Within DFT (PBEsol), Mn₅S₄Se in R3m, no. 160 (same cell size and shape as Cd₅S₄Se) is found to have a nearest-neighbor distance averaged over all atoms of 2.529 angstrom and an average distance from the Mn site to its 4 nearest neighbors of 2.550 angstrom.